Calculated properties

LiSrZrAu in No. 216
functional: PBEsol
E_f: 0.04 eV per atom

ScFe2In in No. 225
functional: PBEsol
E_f: 0.02 eV per atom

TlBiSe2 in No. 160
functional: HSE06
volume per atom: 30.5 A^3/atom

MnHgS2 in No. 26
functional: r2SCAN
remark: not the ground state
lowest zone-centre optic mode frequency (negative when imaginary): 22.78 cm⁻¹

TaW2Ga in No. 123, constrained to the TaV2Ga lattice
functional: r2SCAN
electronic density of states near the Fermi level (within about 0.2 eV): 0.625 states/eV per atom
Fermi-surface average of vF: 4.079 10⁵ m/s
orientationally averaged unscreened plasma frequency: 4.970 eV
in-plane Drude plasma frequency: 4.118 eV
intraband plasma energy for polarisation parallel to the c axis: 6.338 eV
⟨ρλ⟩ (orientational average): 10.21 10⁻¹⁶ Ω m²

Mg3SnSe4 in No. 123
functional: PET-OMat-S (machine-learned potential)
lowest zone-centre optic mode frequency (negative when imaginary): 48.71 cm⁻¹

RbOsF6 in No. 148
functional: PBEsol
volume per atom: 16.6 A^3/atom

ScAu2Zn in No. 123
functional: PBEsol
lowest zone-centre optic mode frequency (negative when imaginary): 63.59 cm⁻¹
ρph(300 K) in the ab plane: 16.20 uOhm cm
e-ph resistivity at room temperature (I ∥ c): 19.14 uOhm cm
e-ph coupling constant: 0.505
mean free path le of conduction electrons at room temperature: 6.535 nm

LaInO3 in No. 194, under 8 GPa pressure
functional: r2SCAN
relative volume variation: -4.954 %

half-Heusler TiPtGe in No. 216
functional: HSE06
computed E_gap: 1.69 eV

LaPdZnGa2 in No. 119
functional: r2SCAN+D3(BJ)-ATM
computed E_gap: 0.00 eV

ScAlN2 in No. 26, uniaxial strain ε = -0.75% along [010]
functional: PBEsol
remark: doubtful
uniaxial stress (tension positive): -0.782 GPa